DFT results

[BLYP] ZrAgAl in P-6m2, -1.5% uniaxial strain along [0001]: electronic density of states near the Fermi level (within about 0.2 eV) = 0.736 states/eV per atom, ⟨v_F⟩ = 3.360 10⁵ m/s, strain energy = 0.829 meV/atom, σ (uniaxial, tension positive) = -1.123 GPa
[PBEsol] L12 VIr3, at 6 GPa: electronic density of states near the Fermi level (within about 0.2 eV) = 0.543 states/eV per atom, ⟨v_F⟩ = 4.811 10⁵ m/s
[LDA] HfSTe in P3m1: electronic density of states near the Fermi level (within about 0.2 eV) = 0.278 states/eV per atom
[LAK] LaCu2Zn2B in P4/mmm: electronic density of states near the Fermi level (within about 0.2 eV) = 0.549 states/eV per atom
[HSE12] ZrRhPdAg in Pmmm: electronic density of states near the Fermi level (within about 0.2 eV) = 0.135 states/eV per atom
[PBEsol] Sc2AsSe in P63/mmc: electronic density of states near the Fermi level (within about 0.2 eV) = 0.477 states/eV per atom, VRH shear modulus G = 59.30 GPa, Young's modulus (Voigt–Reuss–Hill average) = 146.1 GPa, stiffness matrix element C11 = 152.1 GPa, stiffness matrix element C12 = 51.62 GPa, stiffness matrix element C13 = 61.71 GPa
[LDA] TaWZr2C4 in P2/m: electronic density of states near the Fermi level (within about 0.2 eV) = 0.302 states/eV per atom
[LAK] AuCu in R-3m: electronic density of states near the Fermi level (within about 0.2 eV) = 0.296 states/eV per atom, ⟨v_F⟩ = 11.94 10⁵ m/s
[SCAN+rVV10] VMoP2 in P-3m1: electronic density of states near the Fermi level (within about 0.2 eV) = 0.407 states/eV per atom, ⟨v_F⟩ = 4.210 10⁵ m/s
[r2SCAN] Cd3SnS2Se2 in Cmmm, on the lattice of Pb3SnS2Se2: electronic density of states near the Fermi level (within about 0.2 eV) = 0.126 states/eV per atom
[LDA] PdTe in P42/mmc: electronic density of states near the Fermi level (within about 0.2 eV) = 0.164 states/eV per atom, ⟨v_F⟩ = 6.990 10⁵ m/s
[HISS] Cu3CeBi2 in P-3m1: electronic density of states near the Fermi level (within about 0.2 eV) = 0.688 states/eV per atom, DOS spin polarization near E_F = 87.54 %, maximum site-projected spin moment = 1.195 μ_B